Simulation summary

Cu7YO12 in Im-3, cubic
functional: HSE06
maximum absolute site-projected moment within Cu spheres: 1.05 μ_B

AlZnTi6 in P4/mmm, tetragonal
functional: r2SCAN
bulk elastic modulus: 108 GPa

MoFe4Sr5O15 in C2/m, monoclinic
functional: r²SCAN+U
shear modulus: 86.1 GPa
Young's modulus: 219 GPa
Poisson's ratio σ: 0.27
crystallographic density Dx: 5.56 g/cc
incompressibility K: 161 GPa
universal anisotropic index: 0.25

CuRuZrSc in P4mm, tetragonal
functional: r2SCAN
real part of the dielectric constant at a wavelength of 633 nm: 2.6
imaginary part of the dielectric function at 633 nm: 18

YBaBr5 in C2/c, monoclinic
functional: r²SCAN+rVV10
electron effective mass mn* (density of states): 3.9 m_e
effective density of states in the conduction band at 300 K: 1.9e+20 per cm³
E_CB2 − E_CB1: 0.09 eV
valence-band hole effective mass: 3.8 m_e
hole density-of-states effective mass: 8.1 m_e
effective density of states in the valence band at 300 K: 5.8e+20 per cm³

Y3PdSi3 in Imm2
functional: r2SCAN
net magnetization: 0.07 μB/atom

Al4Au6Ba in P1, triclinic
functional: r2SCAN
enthalpy of formation: -0.51 eV per atom

Y4ZrSb5 in I4/m
functional: r²SCAN+rVV10
density of states at the Fermi level with spin-orbit coupling: 0.26 per eV per atom

BaFePO4F2 in P21/c, monoclinic
functional: r²SCAN+U
theoretical min. direct gap: 2.54 eV

2H-CrCuO2
functional: r²SCAN+U
in-plane (ab) electron effective mass: 1.2 m_e
electron effective mass along c: 1.1 m_e

HgRu2Y3 in P4/mmm, tetragonal
functional: r2SCAN
unscreened free-electron (Drude) plasma energy: 5.22 eV
minimum unscreened ħω_p over polarizations: 5.16 eV
lowest bulk plasmon energy: 12.01 eV
plasmonic quality factor −ε1/ε2 at 633 nm: 0.05
solar-weighted absorptance of an optically thick sample: 42 %
daylight transmission at 10 nm thickness: 31 %

MgSrBa2 in P4mm, tetragonal
functional: r2SCAN
width of the hyperbolic region: 0.00 eV
average interband contribution to Im(ε) in the 800–2500 nm range: 28

TcRa2F8 in C2/m, monoclinic
functional: r2SCAN
enthalpy of formation: -3.38 eV per atom

C5H4CoNO3P in P21/c, monoclinic
functional: r²SCAN+rVV10
effective mass of electrons along the crystallographic a axis: 2.0 m_e
electron effective mass along b: 16 m_e
effective mass of electrons along the ab-plane normal: 34 m_e

Ag2AuAsSe4 in I-4
functional: r²SCAN+rVV10
As 4p PDOS per atom integrated over occupied states: 2.8
Se 4p PDOS per atom integrated over occupied states: 4.6
occupied Se 4p band centre relative to EF: -3.47 eV

C13H11N3O in P-1, triclinic
functional: r²SCAN+rVV10
E_hull: 202 meV per atom
E_coh per atom: 5.18 eV per atom
crystallographic density Dx: 1.43 g/cc